Calculated properties

The (010) face of Cd₃Se₂S [No. 36] (7.4 Å thick film) was studied in GGA-PBEsol, where its surface energy σ equals 0.3 J m-2.
Within PW91, the (001) surface of Ta3N5 [Cmcm] (15.5 Å film) (remark: doubtful: it includes the strain energy of another functional's geometry) is found to have a surface energy σ of 1.7 J m-2.